DFT results

Crystal, Space group, System, Functional, Binding energy of the lowest direct exciton [eV]
SnGeS2Se2, Cm, "sheet, 1 layer", HSE06+BSE, 0.628